DFT results

| Crystal | Symmetry | System | Theory | Remark | Highest zone-center phonon frequency [cm⁻¹] |
|---|---|---|---|---|---|
| CoIr3Sb4Te4 | R3, no. 146 | biaxial ε∥ = -2.4%, (0001) plane | hybrid DFT (HSE06) | without LO-TO splitting | 264 |
| ordered Si0.1Ge0.9 | I-4m2, no. 119 | +0.8% axial strain in the [110] direction | GFN1-xTB (tight binding) | without LO-TO splitting | 308 |